optPBE-vdW gives Mo4Ir3Ni3 (P3m1) a net magnetization of 0.1 μB/atom.
r²SCAN predicts that Ca2LuCo7P3 (I-4m2) (remark: doubtful: the cell isn't fully relaxed) has a net magnetization of 0.4 μB/atom.
rev-vdW-DF2 predicts that UCu2Sn2 (P4/nmm) has a net magnetization of 0.5 μB/atom.
LDA predicts that Cr3Co (Pm-3n) (+0.8% uniaxial deformation along [001]) has a net magnetization of 0.2 μB/atom.
r²SCAN gives Fe2Co4AlGa (P4/nmm) a net magnetization of 1.3 μB/atom.
LDA gives Mn2PdNi3 (P2/m) a net magnetization of 1.5 μB/atom.
r²SCAN predicts that CoPtO4 (I41md) (spins alternating (001) planes) (remark: doubtful) has a net magnetization of 0.0 μB/atom.
r²SCAN predicts that Zr2CrRh (Cmmm) has a net magnetization of 0.3 μB/atom.